First-principles data

## Ti4CuGa5 in P4/m, (101) surface, 13.1 Å film
r2SCAN+D3(BJ)-ATM results
surface energy: 2.40 J/m²